Computed values

According to SevenNet-0 (machine-learned potential), the IrCo$_{5}$ (010) surface [Cm] (6.4 Å thick film) has a specific surface energy of 2.65 J/m^2.
According to MACE-MPA-0+D3(BJ) (machine-learned potential), the RuIn$_{3}$ (100) surface [P4$_{2}$/mnm] (14.0 Å thick film) has a specific surface energy of 1.56 J/m^2.
According to PBEsol, the (11-20) surface of Cd2ZnSSe2 [P3m1] (10.3 Å film) has a specific surface energy of 0.36 J/m^2.
According to MEAM (force field), the Mn$_{3}$Fe$_{2}$Co$_{2}$ (11$\bar{2}$0) surface [R$\bar{3}$m] (4.8 Å thick film) has a specific surface energy of 1.85 J/m^2.
At the r²SCAN level, the (110) surface of MgHf2Zr [P4mm] (4.4 Å film) shows a specific surface energy of 1.52 J/m^2.
At the BEEF-vdW level, the 2H-copper aluminum dioxide (10$\bar{1}$0) surface (12.3 Å thick film) (remark: doubtful: it includes the strain energy of another functional's geometry) shows a specific surface energy of 0.95 J/m^2.
At the PET-OMat-S (machine-learned potential) level, the (010) surface of NiYb [Pnma] (11.7 Å film) shows a specific surface energy of 1.30 J/m^2.
According to PBEsol, the (110) surface of Ag4Cu [P4/mmm] (8.1 Å film) has a specific surface energy of 1.19 J/m^2.